Task: estimate the hybrid DFT (HSE06) result for CaPbTi2O6 in Amm2, No. 38.
Answer: calculated largest spacing between adjacent energy levels near the Fermi level 3.559 eV and calculated ε(lowest unoccupied) − ε(highest occupied) 3.559 eV

Task: estimate the vdW-DF-cx result for Hg substituting for Zn in ZnCd3Se4 in P-43m (1 in 4).
Answer: calculated largest spacing between adjacent energy levels near the Fermi level 0.594 eV and calculated ε(lowest unoccupied) − ε(highest occupied) 0.594 eV

Task: estimate the hybrid DFT (HSE06) result for I on the S site in kesterite-type CZTS (1 of 16 replaced).
Answer: calculated largest spacing between adjacent energy levels near the Fermi level 0.479 eV and calculated ε(lowest unoccupied) − ε(highest occupied) 0.000 eV

Q: What does r2SCAN+rVV10 give for a neutral Cd-on-Pb antisite (site 3 of 3) in Pb3CdSn2Se6 in P1 (24-atom cell)?
A: The calculated largest spacing between adjacent energy levels near the Fermi level is 0.534 eV and the calculated ε(lowest unoccupied) − ε(highest occupied) is 0.534 eV.

Q: What does hybrid DFT (HSE06) give for LiCdPSe4 in I-4?
A: The calculated largest spacing between adjacent energy levels near the Fermi level is 2.822 eV and the calculated ε(lowest unoccupied) − ε(highest occupied) is 2.822 eV.

Q: What does HISS give for a neutral S-on-Te antisite defect in HgZn2S2Te in P3m1, No. 156 (24-atom simulation cell)?
A: The calculated largest spacing between adjacent energy levels near the Fermi level is 1.315 eV and the calculated ε(lowest unoccupied) − ε(highest occupied) is 1.315 eV.

Experimentally, undoped GeS2 (amorphous) has an optical gap of 3.07 eV.
Q: What does DFT (LDA) give for Si on the Ge site in germanium disulfide in I-42d, No. 122 (1 of 16 replaced)?
A: The calculated largest spacing between adjacent energy levels near the Fermi level is 2.481 eV and the calculated ε(lowest unoccupied) − ε(highest occupied) is 2.481 eV.

Q: What does hybrid DFT (HSE06) give for Ca on the vanadium site in Y2VO5 in C2/c, No. 15 (1 of 4 replaced) (remark: doubtful)?
A: The calculated largest spacing between adjacent energy levels near the Fermi level is 2.292 eV.

Experiment gives undoped V2O5 (Pmmn) a band gap of 2.1 eV.
Task: estimate the HSEsol result for a neutral O vacancy (site 2 of 3) in V2O5 in Fdd2 (28-atom cell) (remark: doubtful).
Answer: calculated largest spacing between adjacent energy levels near the Fermi level 2.205 eV

Q: What does hybrid DFT (HSE06) give for S on the O site (next to 3 Lu) in Y2LuScO6 in P-6m2, No. 187 (1 of 18 replaced)?
A: The calculated largest spacing between adjacent energy levels near the Fermi level is 4.152 eV and the calculated ε(lowest unoccupied) − ε(highest occupied) is 4.152 eV.

Q: What does hybrid DFT (HSE06) give for KFeMo2O8 in P-3m1, No. 164?
A: The calculated largest spacing between adjacent energy levels near the Fermi level is 3.593 eV, the calculated ε(lowest unoccupied) − ε(highest occupied) is 3.593 eV and the largest atomic spin magnetic moment is 4.209 μB.

As measured, Sb2S3 (stibnite, Pnma) has a band gap of 1.72 eV.
Q: What does DD-r2SCANH give for antimony trisulfide in P2_1/c, No. 14?
A: The calculated largest spacing between adjacent energy levels near the Fermi level is 2.464 eV and the calculated ε(lowest unoccupied) − ε(highest occupied) is 2.464 eV.

Task: estimate the hybrid DFT (HSE06) result for F on the O site (site 3 of 3) in KFeTi2O6 in C2/c, No. 15 (1 of 24 replaced) (remark: not the ground state; doubtful).
Answer: calculated largest spacing between adjacent energy levels near the Fermi level 1.870 eV

Task: estimate the TASK result for Na2PdS2 in Cmc2_1, No. 36.
Answer: calculated largest spacing between adjacent energy levels near the Fermi level 1.484 eV and calculated ε(lowest unoccupied) − ε(highest occupied) 1.484 eV

Measurements on undoped BeO (wurtzite, P63mc) find a band gap of 10.5 eV (approximate value).
Task: estimate the hybrid DFT (HSE06) result for Cl on the O site in zinc-blende beryllium oxide (1 of 27 replaced).
Answer: calculated largest spacing between adjacent energy levels near the Fermi level 8.175 eV and calculated ε(lowest unoccupied) − ε(highest occupied) 0.000 eV

Q: What does hybrid DFT (HSE06) give for S on the Te site (site 3 of 8) in MgCd7Te8 in Cm, No. 8 (1 of 24 replaced)?
A: The calculated largest spacing between adjacent energy levels near the Fermi level is 1.559 eV and the calculated ε(lowest unoccupied) − ε(highest occupied) is 1.559 eV.

Task: estimate the r2SCAN+D3(BJ) result for Ti on the Sc site in ScBiSe3 in R3m, No. 160 (dopant: Ti, 14.3%) (remark: doubtful: the run may have ended in a false, metastable or unconverged electronic or spin state).
Answer: calculated largest spacing between adjacent energy levels near the Fermi level 0.846 eV and calculated ε(lowest unoccupied) − ε(highest occupied) 0.000 eV

Task: estimate the RS-DDH result for Sr substituting for Bi in Bi2Si3O9 in P63/m (1 in 4).
Answer: calculated largest spacing between adjacent energy levels near the Fermi level 3.906 eV, calculated ε(lowest unoccupied) − ε(highest occupied) 2.115 eV, total magnetic moment per cell 1 μB and largest atomic spin magnetic moment 0.161 μB

Q: What does PBEsol0 give for a neutral C-site vacancy in K2MgC2O6 in R-3m, No. 166 (44-atom simulation cell)?
A: The calculated largest spacing between adjacent energy levels near the Fermi level is 2.389 eV, the calculated ε(lowest unoccupied) − ε(highest occupied) is 0.000 eV, the total magnetic moment per cell is 4 μB and the largest atomic spin magnetic moment is 1.251 μB.

Task: estimate the DFT (r2SCAN) result for In on the Pd site in a sheet of PdGeS3 (1 of 4 replaced) (remark: doubtful).
Answer: calculated largest spacing between adjacent energy levels near the Fermi level 0.830 eV

In the lab, undoped FePS (arsenopyrite type, P21/c) shows a band gap of 0.25 eV (ceramic, thermal gap, from resistivity above 500 K, resistivity vs temperature).
Task: estimate the N12-SX result for Si substituting for P in FePS in P21/c (25% Si).
Answer: calculated largest spacing between adjacent energy levels near the Fermi level 0.524 eV, calculated ε(lowest unoccupied) − ε(highest occupied) 0.524 eV, total magnetic moment per cell 1 μB and largest atomic spin magnetic moment 1.207 μB

Task: estimate the DFT (r2SCAN) result for a neutral Se-on-S antisite defect (site 1 of 2) in Zn6S5Se in P31m, No. 157 (36-atom simulation cell).
Answer: calculated largest spacing between adjacent energy levels near the Fermi level 2.543 eV and calculated ε(lowest unoccupied) − ε(highest occupied) 2.543 eV

Q: What does HISS give for CaMg5P4 in P-3m1, No. 164?
A: The calculated largest spacing between adjacent energy levels near the Fermi level is 2.287 eV and the calculated ε(lowest unoccupied) − ε(highest occupied) is 2.287 eV.

Q: What does B1WC give for Sn on the Si site in Cd2Si2P3As in C2, No. 5 (dopant: Sn, 8.33%) (remark: doubtful: differences from other cells or methods may come from unequal k-meshes, smearings or other settings)?
A: The calculated largest spacing between adjacent energy levels near the Fermi level is 2.073 eV and the calculated ε(lowest unoccupied) − ε(highest occupied) is 2.073 eV.